First-principles data

tetragonal HfPt2Au [I4/mmm, No. 139] (-0.5% biaxial strain in the (001) plane) was studied in r2SCAN meta-GGA, where its out-of-plane strain normal to (001) equals 0.564 %.
Within r2SCAN meta-GGA, tetragonal InGa2P3 [I-4m2, No. 119] (+3% biaxial strain in the (001) plane) is found to have an out-of-plane strain normal to (001) of -2.866 %.
tetragonal thorium nitride bromide (ThNBr) [P4/nmm, No. 129] (-0.5% biaxial strain in the (001) plane) was studied in r2SCAN meta-GGA, where its out-of-plane strain normal to (001) equals 1.689 %.
tetragonal ordered Hg0.2Zn0.8S [I-4, No. 82] (+1.6% biaxial strain in the (001) plane) was studied in r2SCAN meta-GGA, where its out-of-plane strain normal to (001) equals -2.028 %.
Within r2SCAN meta-GGA, tetragonal BaNiPF [P4/nmm, No. 129] (+1.6% biaxial strain in the (001) plane) is found to have an out-of-plane strain normal to (001) of -1.630 %.
Within r2SCAN meta-GGA, tetragonal InAl2N3 [I-4m2, No. 119] (-0.5% biaxial strain in the (001) plane) is found to have an out-of-plane strain normal to (001) of 0.587 %.
Within HSE06 hybrid DFT, tetragonal La2FeAlO6 [I4/m, No. 87] (-1.5% biaxial strain in the (001) plane) (remark: not the ground state) is found to have an out-of-plane strain normal to (001) of 1.193 %.
tetragonal GaAl2P3 [I-4m2, No. 119] (-1% biaxial strain in the (001) plane) was studied in r2SCAN meta-GGA, where its out-of-plane strain normal to (001) equals 0.939 %.